Crystal & Symmetry & Functional & B_0 [GPa] \\
\hline
Ca3MgTe4 & R-3m & r2SCAN & 42 \\
Al2Si2O7 & C2/c & r2SCAN+rVV10 & 148 \\